## HfO2 in the polar orthorhombic (Pca2₁) phase with anion-site N (3.12%) and compensating vacancies on 1.56% of the O sites, stress-free, Hf32O61N2 cell, uniform polarization reversal with the polar and spacer layers swapping roles
r²SCAN+rVV10 results
remark: not checked against measurements
ΔE(reversed − initial), same dopant site occupancy: 31.6 meV per formula unit
half of the polarisation reversal 2P_s along the c-axis: 51.9 μC/cm²

## Y- and Nb-codoped o-ZrO2 (Pca2₁), Y at 6.25% and Nb at 6.25% of the cation sublattice, stress-free, one quasi-random Zr28Y2Nb2O64 cell, uniform polarization reversal through the tetragonal structure
r2SCAN meta-GGA results
remark: not checked against measurements
ΔE(reversed − initial), same dopant site occupancy: -3.1 meV per formula unit
half of the polarisation reversal 2P_s along the c-axis: 50.8 μC/cm²

## polar orthorhombic Hf0.5Zr0.5O2 (space group Pca2_1) with 6.25% of the cations replaced by Nb and 3.12% of the anions replaced by N, stress-free, one quasi-random Hf15Zr15Nb2O62N2 cell, uniform polarization reversal with the polar and spacer layers swapping roles
r2SCAN meta-GGA results
remark: not checked against measurements
ΔE(reversed − initial), same dopant site occupancy: 2.1 meV per formula unit
half of the polarisation reversal 2P_s along the c-axis: 52.3 μC/cm²

## Gd- and Nb-codoped o-HfO2 (Pca2₁), Gd at 6.25% and Nb at 6.25% of the cation sublattice, stress-free, one quasi-random Hf28Gd2Nb2O64 cell, uniform polarization reversal through the tetragonal structure
r2SCAN meta-GGA results
remark: not checked against measurements
ΔE(reversed − initial), same dopant site occupancy: -3.6 meV per formula unit
half of the polarisation reversal 2P_s along the c-axis: 51.4 μC/cm²

## polar orthorhombic (Pca21) ZrO2 with Ti on 9.38% of the cation sites, stress-free, one quasi-random Zr29Ti3O64 cell, uniform polarization reversal with the polar and spacer layers swapping roles
r²SCAN+rVV10 results
remark: not checked against measurements
ΔE(reversed − initial), same dopant site occupancy: 0.2 meV per formula unit
half of the polarisation reversal 2P_s along the c-axis: 48.4 μC/cm²

## Ni-doped polar orthorhombic ZrO2 (Pca2₁) with Ni on 9.38% of cation sites and charge-compensating vacancies on 4.69% of O sites, stress-free, one quasi-random Zr29Ni3O61 cell, uniform polarization reversal through the tetragonal structure
r2SCAN meta-GGA results
remark: not checked against measurements
ΔE(reversed − initial), same dopant site occupancy: 12.8 meV per formula unit
half of the polarisation reversal 2P_s along the c-axis: 38.6 μC/cm²

## polar orthorhombic HfO2 doped with 6.25% Sc (cation-site basis) with both compensating (1.56%) and uncompensated (1.56%) vacancies on the O sites, stress-free, one quasi-random Hf30Sc2O62 cell, uniform polarization reversal through the tetragonal structure
r2SCAN meta-GGA results
remark: not checked against measurements
ΔE(reversed − initial), same dopant site occupancy: 14.7 meV per formula unit
half of the polarisation reversal 2P_s along the c-axis: 48.7 μC/cm²

## Sc- and Nb-codoped o-ZrO2 (Pca2₁), Sc at 12.5% and Nb at 12.5% of the cation sublattice, stress-free, one quasi-random Zr24Sc4Nb4O64 cell, uniform polarization reversal with the polar and spacer layers swapping roles
r²SCAN+rVV10 results
remark: not checked against measurements
ΔE(reversed − initial), same dopant site occupancy: 2.8 meV per formula unit
half of the polarisation reversal 2P_s along the c-axis: 54.2 μC/cm²